Calculated properties

Calculations on Ti2CN (space group R-3m) (+2.25% biaxial strain in the (0001) plane) with GFN1-xTB (tight binding) yield an energy relative to the unstrained cell of 13.60 meV/atom and a mean in-plane stress, positive in tension of 9.415 GPa.
Calculations on In2GaSb2Bi (space group Imm2, orthorhombic) (uniaxial [001] strain of -4.5%, laterally clamped) with PET-OMat-S (machine-learned potential) yield an energy relative to the unstrained cell of 12.18 meV/atom and a uniaxial stress, positive in tension of -2.459 GPa.